First-principles data

At the r2SCAN+rVV10 with HSE06 band edges level, interstitial F in 1T-HfS2 (P-3m1) (in the growth that favours it most, with chemical potentials relative to the elements of -3.88 eV for F) (remark: a lower state may be missing; not checked against measurements) shows a formation energy with Fermi level at valence band top (charge +1) of 1.47 eV, a formation energy with Fermi level at valence band top (charge -1) of 2.66 eV and a formation energy with Fermi level in mid gap of 1.73 eV.
According to RPBE on rescaled r2SCAN geometries, a free-standing 0.43 nm thick (111) film of RuAl (Pm-3m) (5 atomic layers, both faces Al-terminated, 300 K, current along [10-1]) (remark: not checked against measurements; functionals differ widely on its moments) has a ballistic conductance per width (Fermi level shifted by -0.2 eV) of 4.58 G₀/nm, a ballistic conductance per width (Fermi level shifted by -0.1 eV) of 4.11 G₀/nm, a ballistic conductance per width (Fermi level shifted by +0.1 eV) of 5.33 G₀/nm and a ballistic conductance per width (Fermi level shifted by +0.2 eV) of 5.70 G₀/nm.
At the binary-encounter-Bethe (BEB) theory on Hartree-Fock orbitals with an ωB97M-V threshold level, gaseous HfCp2 (name: bis(cyclopentadienyl)hafnium) (remark: not checked against measurements; Hartree-Fock's electronic state may differ from DFT's; a ground state's spin is unsure) shows an electron-impact ionization rate coefficient (Maxwellian electrons, kT = 2 eV) of 3.8e-15 m³/s, an electron-impact ionization rate coefficient (Maxwellian electrons, kT = 3 eV) of 1.6e-14 m³/s, an electron-impact ionization rate coefficient (Maxwellian electrons, kT = 5 eV) of 6.2e-14 m³/s and an electron-impact ionization rate coefficient (Maxwellian electrons, kT = 10 eV) of 2.4e-13 m³/s.
At the r2SCAN+rVV10 level, the etch step (*Si)GeF3 + HF(g) + H2O(g) → *SiH + GeF4(g) + H2O(g) (HF breaking the last Ge-Si back bond, with H2O as the proton's relay) on Si(111) whose top-layer Si atoms each carry one H (surface unit cell of 1.15 nm²) shows a length of the new Si-H bond in the product of 1.50 Å.
According to RPBE on r2SCAN geometries, Ru on Al's site in Ti2AlC (P63/mmc) (remark: not checked against measurements) has a solution energy (against bulk Ru and bulk Al) of 1.33 eV.
At the r2SCAN+rVV10 level, the etch step *In + *OH + HI(g) → *In-I + H2O(g) (HI turning OH into H2O, with its I going to In) on a-InGaZnO₄ with 6.9 OH/nm² (surface unit cell of 1.16 nm²) (remark: not checked against measurements; a better way to the gas may need less; no saddle was found; one patch of a glass that a learned potential made; the barrier from the intact adsorbed state is unknown; the surface is metastable, as it has a lower form) shows an overall barrier (largest rise from any state to a later one, desorption included) of 0.55 eV.
According to r2SCAN-D4//ωB97X-D3(BJ), the gas-phase ion-pair formation e⁻ + TiCp2Me → TiCpMe⁺ + Cp⁻ + e⁻ (remark: not checked against measurements) has a thermochemical threshold energy at 0 K of 8.36 eV.
According to RPBE//rev-vdW-DF2, the dissociation of adsorbed CH₃CH₂CH₂CH into adsorbed CH₃CH₂CH₂C and H on W(110) (remark: not checked against measurements) has a reaction energy (each species adsorbed separately) of -0.94 eV.